Crystal	Symmetry	Method	Electron density-of-states effective mass [mₑ]	Effective conduction band density of states (300 K) [cm⁻³]	Energy difference from the first conduction band to the next with the same spin [eV]	Hole density-of-states effective mass [mₑ]	300 K effective density of valence-band states N_V [cm⁻³]	Splitting between the top valence band and the next same-spin band [eV]
Np1 O5 Se1	P2_1/m	r2SCAN+rVV10	25	3.1e+21	0.00	29	4e+21	0.00
CsPdGaF6	P312	r2SCAN	22	2.6e+21	0.04	24	2.9e+21	0.05